Q: What does an optimally tuned hybrid (PBE-based) give for BiBrHg₃S₃Se in P6₃mc?
A: The optimally tuned short-range exact-exchange fraction is 22.9 % and the mean-square spread of the Wannier orbital chosen for optimal tuning is 3.78 Å².

Q: What does an optimally tuned hybrid (PBE-based) give for Ca₂F₁₂Li₂NdY in P3?
A: The optimally tuned short-range exact-exchange fraction is 43.9 % and the mean-square spread of the Wannier orbital chosen for optimal tuning is 0.62 Å².

Task: estimate the an optimally tuned hybrid (PBE-based) result for BiVO4 in Ama2.
Answer: optimally tuned short-range exact-exchange fraction 19.3 % and mean-square spread of the Wannier orbital chosen for optimal tuning 1.07 Å²

Task: estimate the an optimally tuned hybrid (PBE-based) result for orthorhombic perovskite O₃PbSr.
Answer: optimally tuned short-range exact-exchange fraction 18.5 % and mean-square spread of the Wannier orbital chosen for optimal tuning 1.20 Å²